formula  space group  theory  bulk modulus K [GPa]
WRh3  I4/mmm  PBEsol  317
MoCo2  P63/mmc  PBEsol  299
ordered Cd0.2Zn0.8Te  I-4  PBEsol  48
CaCu3SiGe3O12  R-3  MACE-MPA-0 (machine-learned potential)  200
SrCrNiP2  I-4m2  r²SCAN  90
Ba2N6BrCl  Pm  MACE-MPA-0 (machine-learned potential)  43
LuLi2Ag3  P-3m1  PET-OMAD-S (machine-learned potential)  53
Au5In  R32  SevenNet-l3i5 (machine-learned potential)  117